Computed values

compound; symmetry; theory; result
Cs2Au2TiTe4; C222, #21; r2SCAN+rVV10; "mean Bader atomic volume of cesium 37.4 Å3; mean Bader atomic volume of gold 28.1 Å3; mean Bader atomic volume of titanium 12.0 Å3; mean Bader atomic volume of tellurium 40.7 Å3"
BaSrPdO4; I4mm; r²SCAN; "mean Bader atomic volume of barium 22.5 Å3; mean Bader atomic volume of strontium 16.7 Å3; mean Bader atomic volume of palladium 10.7 Å3; mean Bader atomic volume of oxygen 13.2 Å3"
SrPd3In2; P63/mmc, #194; r²SCAN; "mean Bader atomic volume of strontium 19.1 Å3; mean Bader atomic volume of palladium 22.6 Å3; mean Bader atomic volume of indium 20.2 Å3"
1T-NbS2; -; r2SCAN+rVV10; "mean Bader atomic volume of niobium 12.1 Å3; mean Bader atomic volume of sulfur 23.1 Å3"